Computed values

formula & symmetry & system & functional & remark & result & experiment \\
\hline
Cd3Mn3S2Se4 & P-3m1 & - & vdW-DF-cx & not the ground state & magnetic moment per atom 1.14 μB per atom & - \\
Zn3CdO2S2 & C2 & - & HSE03 & - & calculated bandgap energy 1.92 eV & - \\
C$_{2}$BrNO & No. 2 & - & DFT-LDA & - & lowest ω$_{opt}$(Γ) (< 0 if imaginary) 37.94 1/cm & - \\
Hf2MoC3 & P-3m1 & - & GGA-PBEsol & - & volume per atom 11.4 A^3/atom & - \\
CuVTa$_{2}$ & No. 131 & - & BEEF-vdW & - & volume per atom 15.9 A^3/atom & - \\
Pt$_{2}$LaGe$_{2}$ & No. 139 & using the LaNi$_{2}$Ge$_{2}$ cell parameters & r²SCAN & - & calculated bandgap energy 0.00 eV & unstrained Pt2LaGe2 (P21/c): band gap 0 eV (a metal, no gap) \\
BAl2N3 & Cc & +2% biaxial strain in the (100) plane & GGA-PBEsol & - & volume per atom 9.1 A^3/atom & - \\
RhTi & No. 63 & using the VRh cell parameters & r²SCAN & - & electronic density of states near the Fermi level (within about 0.4 eV) 0.824 states/eV per atom & - \\
PbK$_{2}$GeBr$_{6}$ & No. 146 & - & GGA-PBEsol & - & heat of formation -1.27 eV/atom & - \\
Zn$_{2}$HgCd$_{2}$Se$_{5}$ & No. 160 & - & r²SCAN & - & lowest ω$_{opt}$(Γ) (< 0 if imaginary) 20.92 1/cm; directionally averaged lattice thermal conductivity κ$_{L}$ at 300 K 1.609 W/(m K) & - \\
Nb2Ti2CN3 & P2/m & on the lattice of Nb2Mo2CN3 & r²SCAN & - & calculated bandgap energy 0.00 eV & - \\
InPtRhZr & No. 119 & - & r²SCAN+SOC & - & volume per atom 17.3 A^3/atom & - \\
SnIn$_{2}$Au$_{3}$ & No. 155 & - & optB86b-vdW & - & heat of formation -0.10 eV/atom & - \\
Al$_{2}$Ga$_{2}$N$_{3}$Sb & No. 35 & - & PET-OMat-S (machine-learned potential) & - & volume per atom 14.9 A^3/atom & - \\
TiNbPd2 & P4/mmm & - & MACE-MPA-0 (machine-learned potential) & - & heat of formation -0.41 eV/atom & - \\
Cu2ZnSiS4 & Pmn21 & +2.25% uniaxial strain along [001] & GW (G₀W₀@r²SCAN) & - & calculated bandgap energy 2.21 eV & unstrained Cu2ZnSiS4 (wurtz-stannite, Pmn21): band gap 2.97 eV (300 K, indirect) \\
SbTeCl & No. 12 & - & DFT-LDA & - & lowest ω$_{opt}$(Γ) (< 0 if imaginary) 43.39 1/cm & - \\
WTiS$_{2}$Te$_{2}$ & No. 187 & uniaxial strain ∥ [11$\bar{2}$0]: -1% & optB88-vdW & doubtful: the cells may be in different spin or electronic states, so their differences needn't come from the stated change & magnetic moment per atom 0.02 μB per atom & - \\
Ti$_{2}$MoSiC$_{4}$ & No. 156 & - & r²SCAN+rVV10 & - & volume per atom 12.3 A^3/atom & - \\
AgBC4N4 & P-43m & - & PET-MAD-S 1.6+D3(BJ) (machine-learned potential) & - & volume per atom 18.6 A^3/atom & - \\
TlIr$_{5}$ & No. 65 & - & GGA-PBEsol & - & volume per atom 15.2 A^3/atom & - \\
Cs$_{2}$SbOCl$_{5}$ & No. 107 & - & GGA-PBEsol & without LO-TO splitting & top zone-centre optical mode 756 1/cm & - \\
AlCsSe$_{3}$ & No. 9 & (001) plane strained biaxially by +1.6%, remaining dimensions unchanged & r²SCAN & - & E(ε) − E(0) 1.383 meV per atom; average in-plane stress (tensile positive) 0.396 GPa & - \\
TlV$_{2}$ & No. 139 & - & HSE & - & heat of formation 0.20 eV/atom & - \\